Computed values

Formula, Space group, Case, Functional, Electronic DOS in a window of about ±0.4 eV centered on the Fermi energy [states/eV per atom]
IrNiCu₂Al₄, "Cmm2, orthorhombic", "silver dopant on an iridium site, on 1 of 4 sublattice sites", DFT-r2SCAN, 0.274